Calculated properties

formula  symmetry  system  method  result
Sc2Co3Ge  P63/mmc  -  r2SCAN  heat of formation -0.47 eV/atom
Mg₄HgS₅  I4/m, no. 87  -  r²SCAN+rVV10  volume 18.3 Å³ per atom
Pb4Zr3TiO12  Pm  -  HSE06  computed band-gap energy 3.90 eV
KBiSe₂  C2/c, no. 15  -  r²SCAN+rVV10  hydrogenic donor binding energy 2.1 meV; aB* of a hydrogen-like donor 74.7 Å; static dielectric constant for point-charge screening 48.6
ThSbF  I41md  -  r²SCAN+rVV10  incompressibility 102 GPa
Rb₃Al₁₁O₁₈  C2/m, no. 12  -  r²SCAN+rVV10  total magnetic moment per atom 0.00 μB per atom
Hg₅Cd₅Te₂S₈  P2₁, no. 4  -  r2SCAN  optical dielectric constant calculated with r2SCAN 7.89
Nd₃Sc₂Ga₃O₁₂  Ia3̄d, no. 230  -  r2SCAN  incompressibility 160 GPa
Sc₃Sb₂N₂  P3̄m1, no. 164  -  r2SCAN  heat of formation -1.42 eV/atom
Sc4Zr2Cu8Be12Zn3  C2/m  (112) surface  r2SCAN  E_surf 2.00 J/m²
K3Bi2(PO4)3  C2/c  -  r2SCAN  incompressibility 55 GPa
Sr₂GaV₂O₉  P2₁/m, no. 11  -  r²SCAN+U  crystallographic density Dx 4.36 g/cm³; formation energy with respect to competing phases 80 meV atom⁻¹